DFT results

## scandium indium nitride Sc2InN3 in I4/mmm, (110)-oriented surface, slab thickness = 9.2 Å
DFT-PBE results
surface formation energy: 0.95 J m-2

## HfSiC2 in R3m, (11-20)-oriented surface, slab thickness = 6.6 Å
DFT-PBE results
surface formation energy: 1.47 J m-2

## PdAg3 in P-6m2, (11-20) surface, 7.0 Å film
DFT-PBEsol results
surface formation energy: 1.35 J m-2

## NiS in Fm-3m, (001) surface, 14.0 Å film
DFT-PBE results
remark: doubtful: it includes the strain energy of another functional's geometry
surface formation energy: -0.04 J m-2